DFT results

Within LDA, Sb8Se3S9 (space group Pm) (remark: doubtful: it includes the strain energy of another functional's geometry) is found to have an excess enthalpy over a mechanical mixture of Pnma Sb<sub>2</sub>Se<sub>3</sub> and Pnma Sb<sub>2</sub>S<sub>3</sub> of 1.285 meV atom⁻¹.